Calculated properties

Y-Pd compound Y3Pd4 in R-3, r2SCAN-relaxed structure
functional: LAK
ballistic conductance per area (across the (0001) plane): 0.305 ×10¹⁵ S/m²
ballistic conductance per area (across the (10-10) plane): 0.287 ×10¹⁵ S/m²
ballistic conductance per area (across the (11-20) plane): 0.287 ×10¹⁵ S/m²
ballistic conductance per area (across the (10-11) plane): 0.298 ×10¹⁵ S/m²